With r2SCAN+rVV10, we obtain for CrPS2Se2 in C2/m a principal component of the electric field gradient at the sulfur site of 17.2 ×10²¹ V/m², a η of the EFG at S of 0.46, a size of the S NMR quadrupolar coupling C_Q of 28.9 MHz and a highest S NQR frequency of 15.0 MHz.
Calculations on C7H5N3O2 in P-1 with r2SCAN+rVV10 yield a calculated direct gap E_g^dir of 2.75 eV.
Calculations on Y3Au2 in P4/mbm with r²SCAN yield a spectral reflectance R(λ) at 450 nm of 53 %, a spectral reflectance R(λ) at 550 nm of 63 %, a spectral reflectance R(λ) at 633 nm of 65 % and a spectral reflectance R(λ) at 650 nm of 66 %.
With r2SCAN+U, we obtain for CoMg30MnO32 in P4/mmm a principal component of the electric field gradient at the cobalt site of 10.6 ×10²¹ V/m², a η of the EFG at Co of 0.42, a size of the Co NMR quadrupolar coupling C_Q of 107 MHz, a highest Co NQR frequency of 22.6 MHz, a principal component of the electric field gradient at the manganese site of 0.066 ×10²¹ V/m² and a η of the EFG at Mn of 0.31.